First-principles data

Q: What does r2SCAN meta-GGA give for Ba4TeO3 (Pm-3m, No. 221)?
A: The density is 5.227 g/cm³, the mean distance to the nearest neighbour is 3.065 Å, the lattice constant a is 6.130 Å, the mean distance from O to its 6 nearest neighbours is 3.065 Å and the mean distance from Te to its 6 nearest neighbours is 3.065 Å.

Q: What does DFT (PBEsol) give for KSrRhF6 (P312)?
A: The elastic constant C33 is 58.30 GPa, the elastic constant C44 is 30.17 GPa, the Poisson's ratio (Hill average) is 0.344, the longitudinal speed of sound in a polycrystal is 4.553 km/s, the transverse speed of sound in a polycrystal is 2.218 km/s and the elastic Debye temperature is 292.2 K.

Task: estimate the r2SCAN meta-GGA result for MgB2S4 (I4/m, No. 87).
Answer: energy of formation -0.75 eV/atom

Task: estimate the HSE06 hybrid DFT result for PbZn3TeSe3 (Pm).
Answer: mean distance from Se to its 3 nearest neighbours 2.540 Å

Q: What does r2SCAN meta-GGA give for trirutile-type MgBi2O6 ((001)-plane biaxial strain: +1%, cell clamped out of plane)?
A: The mean distance to the nearest neighbour is 2.101 Å, the shortest distance from O to its first shell of neighbours is 2.097 Å and the longest distance from O to its first shell of neighbours is 2.125 Å.

Q: What does r2SCAN meta-GGA give for LuScO2 (R-3m, No. 166)?
A: The shear modulus (Hill average) is 61.30 GPa, the Young's modulus (Hill average) is 159.1 GPa, the elastic constant C11 is 194.7 GPa, the elastic constant C12 is 70.58 GPa, the elastic constant C13 is 97.25 GPa and the elastic constant C33 is 291.9 GPa.

Task: estimate the r2SCAN+D4 result for BaAgI3 (C2/m, No. 12).
Answer: volume 40.8 Å³/atom

Task: estimate the r2SCAN+D3(BJ) result for HfSn2Te6 (P-3m1, No. 164) (biaxially strained by -1% in the (0001) plane).
Answer: calculated band gap 0.00 eV

Q: What does vdW-DF-cx give for LaRuIrP2 (I-4m2, No. 119)?
A: The density of states within about 0.2 eV of the Fermi level is 0.429 states/eV per atom.

Task: estimate the SG4 result for HgCd3S2Te2 (P3m1, No. 156).
Answer: volume 29.4 Å³/atom

Task: estimate the PET-MAD-S 1.6+D3(BJ) (machine-learned potential) result for Fr3ScF6 (I4/m, No. 87).
Answer: elastic constant C11 38.09 GPa, elastic constant C12 27.38 GPa, elastic constant C13 27.57 GPa, elastic constant C33 44.04 GPa and elastic constant C44 -0.11 GPa

Q: What does r2SCAN meta-GGA give for delafossite AgAlO2 (R-3m, No. 166) (at 1.5 GPa)?
A: The lowest optical phonon at the zone centre (negative if imaginary) is 95.73 cm⁻¹, the mean lattice thermal conductivity at 300 K is 48.87 W/(m K), the lattice thermal conductivity across the c axis at 300 K is 52.25 W/(m K), the lattice thermal conductivity along the c axis at 300 K is 42.09 W/(m K) and the mean lattice thermal conductivity at 300 K with a single isotope of each element is 49.48 W/(m K).

Q: What does AM05 give for MoW2N3 (R32)?
A: The volume is 10.0 Å³/atom.

Q: What does DFT (PBEsol) give for ZrPtNi4 (F-43m)?
A: The bulk modulus is 227 GPa.

Task: estimate the r2SCAN meta-GGA result for CaS3 (Aea2).
Answer: longest distance from S to its first shell of neighbours 2.072 Å

Task: estimate the PET-MAD-S 1.6 (machine-learned potential) result for Cd6S5Se (P3m1, No. 156).
Answer: shear modulus (Hill average) 14.67 GPa, Young's modulus (Hill average) 40.61 GPa, elastic constant C11 79.92 GPa, elastic constant C12 51.94 GPa, elastic constant C13 43.91 GPa and elastic constant C33 87.48 GPa